Computed values

| Compound | Space group | Theory | net spin moment [μB per atom] |
|---|---|---|---|
| ScZnGa | P-6m2 | r²SCAN | 0.00 |
| monoclinic Ba3Fe2O6 | Cm | r²SCAN | 0.00 |
| hexagonal LaGa2H | P-6m2 | r²SCAN | 0.00 |
| YPaPt2 | Amm2 | r²SCAN | 0.00 |
| rhombohedral In4Se3 | R-3m | r²SCAN | 0.00 |
| rhombohedral Li4Fe3GaO8 | R-3m | r2SCAN+U | 0.00 |
| Cs2CoFeSe4 | C2 | r2SCAN+rVV10 | 0.00 |
| rhombohedral Pb3Te2Br2 | R-3m | optB86b-vdW | 0.00 |